{"compound": "amorphous SiO2 with 4.1 OH per nm²", "system": "reaction [C2H3O2]* + Hf(OtBu)4 → OtBu* + [C2H3O2]Hf(OtBu)3 (Hf(OtBu)4 = tetrakis(tert-butoxo)hafnium) at a full inhibitor layer of acetic acid (bound by AcOH + OH* → C2H3O2* + H2O; 3.4 per nm²), less one molecule per cell,, 1.45 nm² cell, gas at 10 Pa", "method": "transition-state theory on r2SCAN+rVV10", "remark": "not checked against measurements; one patch of a glass that a learned potential made; the slab has a lower form; with estimated vibrations", "log10(ν / s⁻¹) of the reaction out of the adsorbed state at 250 °C": 13.1, "log10 of the forward rate constant from the adsorbed state (s⁻¹) at 250 °C": 4.3}
{"compound": "clean Ru(0001) surface", "system": "reaction Hf(MeCp)2Me(OMe) → Hf(MeCp)2(OMe)* + Me* (Hf(MeCp)2Me(OMe) = methoxo(methyl)bis(methylcyclopentadienyl)hafnium) at a full inhibitor layer of acetic acid (bound by AcOH → C2H3O2* + ½ H2; 7.6 per nm²), 1.57 nm² slab cell, gas phase at 10 Pa", "method": "transition-state theory on r2SCAN+rVV10", "remark": "not checked against measurements; a surface atom is drawn up, over an unknown barrier; from a constrained structure, not a true saddle; with estimated vibrations", "log10(ν / s⁻¹) of the reaction out of the adsorbed state at 250 °C": 10.4, "log10 of the forward rate constant from the adsorbed state (s⁻¹) at 250 °C": -41.2}
{"compound": "bare W(110)", "system": "reaction HfCp(NMe2)3 → Hf(C5H5)(NMe2)2* + NMe2* (HfCp(NMe2)3 = (cyclopentadienyl)tris(dimethylamido)hafnium) at a full inhibitor layer of 3-hexyne (bound by hexyne → C6H9* + ½ H2; 3.4 per nm²), 1.48 nm² cell, gas at 10 Pa", "method": "transition-state theory on r2SCAN+rVV10", "remark": "not checked against measurements; from a constrained structure, not a true saddle; the inhibitors move aside, over an unknown barrier; with estimated vibrations", "log10(ν / s⁻¹) of the reaction out of the adsorbed state at 250 °C": 8.2, "log10 of the forward rate constant from the adsorbed state (s⁻¹) at 250 °C": -37.1}